DFT results

[r2SCAN+rVV10] CaY2Sb2Te in I4/mmm: shear modulus = 37 GPa, Young's modulus = 91 GPa
[HSE06 hybrid DFT] triclinic Ti8Sn15TeO48 in P1: net moment = 0.00 μB per atom
[HSE06 hybrid DFT] tetragonal CsAl3Sb2Te2 in I-4m2: theoretical band gap = 1.82 eV
[r2SCAN+rVV10] Cu2BeSiTe4 in Pmn21: shear modulus = 32 GPa, Young's modulus = 82 GPa
[r2SCAN meta-GGA] CoIr2Te3I3 in P42/mmc, no spin: density = 7.86 g/cm³, cohesive energy = 3.46 eV/atom, states at Fermi level = 0.171 per eV per atom
[r2SCAN+rVV10] monoclinic CsHfZrTi4GaSi9Te2 in Pm: shear modulus = 74 GPa, Young's modulus = 178 GPa
[r2SCAN meta-GGA] tetragonal Mn2Fe in I4/mmm: volume = 13.5 Å³ per atom
[DD-r2SCANH with spin-orbit coupling] tetragonal InAl2Sb3 in P-4m2: theoretical band gap = 1.36 eV
[G0W0@r2SCAN (with r2SCAN's spin-orbit coupling added)] Ge(SeO4)2 in P-3: theoretical least direct gap by G0W0 with spin-orbit coupling = 5.49 eV, theoretical excess of the least direct gap over the band gap by G0W0 with spin-orbit coupling = 0.28 eV
[r2SCAN meta-GGA] monoclinic La3Ta3N8 (001) in P21/c (remark: may be polar): surface energy = 2.47 J/m²
[r2SCAN meta-GGA] NaTcO3 in P21/m, (100) surface: surface energy = 0.57 J/m²
[band alignment in G0W0 (on r2SCAN's bands)] W2Tc2O13 in P-1, (001) surface: ionisation energy by G0W0 = 9.67 eV, electron affinity by G0W0 at the most stable face = 7.02 eV
[r2SCAN meta-GGA] tetragonal ZrW3Zn in P4/nmm: energy of formation = -0.09 eV per atom
[r2SCAN meta-GGA] MgZr2N3 in Pnma, (203) surface: surface energy = 1.42 J/m²
[r2SCAN meta-GGA] LiScTe2 in P-3m1: shear modulus = 25 GPa, Young's modulus = 62 GPa
[r2SCAN meta-GGA] hexagonal Zr4SnB2N2 (10-11) in P-6m2: surface energy = 1.82 J/m²
[HSE06 hybrid DFT] Ba3GeI2 in C2/m: theoretical band gap = 0.56 eV
[r2SCAN meta-GGA] orthorhombic RbAsN2 (010) in Cmce: surface energy = 0.21 J/m²
[r2SCAN meta-GGA] tetragonal SmNiAsO in P4/nmm (remark: 4f moments left out): net moment = 0.00 μB per atom
[r2SCAN+rVV10] orthorhombic Ga2SiSe5 in C2221: density = 4.74 g/cm³, energy above competing phases = 53 meV/atom, cohesive energy = 3.61 eV/atom
[r2SCAN meta-GGA] triclinic GdCd5AlSn5Sb3As9 (001) in P1: surface energy = 0.55 J/m²
[r2SCAN+U] monoclinic Mn3(AsO4)2 (manganese(II) arsenate) in P21/c: energy of formation = -1.81 eV per atom [experiment: Mn3(AsO4)2 (phase not stated): formation enthalpy = -2366.3 kJ/mol (single crystal, 298.15 K)]
[r2SCAN meta-GGA] cubic Li3Ni6Cu3Si4 in F-43m: density = 6.56 g/cm³, energy above competing phases = 26 meV/atom, cohesive energy = 4.31 eV/atom, states at Fermi level = 0.34 per eV per atom
[r2SCAN meta-GGA] rhombohedral MgB12H12 (magnesium dodecahydro-closo-dodecaborate) in R-3: shear modulus = 8 GPa, Young's modulus = 21 GPa
[r2SCAN meta-GGA] rhombohedral Lu5Co6Ni5 in R-3m: density = 11.02 g/cm³, energy above competing phases = 13 meV/atom, cohesive energy = 4.89 eV/atom, states at Fermi level = 0.69 per eV per atom
[the study of adsorption in HSE06+D4 (starting from r2SCAN's structures)] orthorhombic Sc2Te3 (scandium(III) telluride) in Fddd, (100) surface: adsorption energy of CO by HSE06+D4 = -0.79 eV
[r2SCAN meta-GGA] Cs2Mg2RhSb3O12 in P-1: net moment = 0.00 μB per atom
[HSE06 hybrid DFT] monoclinic BaAg7FeV7F48 in Cm: theoretical band gap = 0.71 eV
[r2SCAN+rVV10] Rb2Sr2Ca5 in P-3m1: density = 1.92 g/cm³, energy above competing phases = 70 meV/atom, cohesive energy = 1.78 eV/atom, states at Fermi level = 0.80 per eV per atom
[r2SCAN meta-GGA] cubic UCo15Ga16 (110) in Fm-3m: surface energy = 1.29 J/m²
[r2SCAN meta-GGA] rhombohedral Na9Ag3BiNb3O16 (02-21) in R3m (remark: may be polar): surface energy = 0.42 J/m²
[r2SCAN meta-GGA] spinel tin nitride: density = 7.41 g/cm³, cohesive energy = 4.02 eV/atom [experiment: density = 7.42 g/cm³ (γ, spinel)]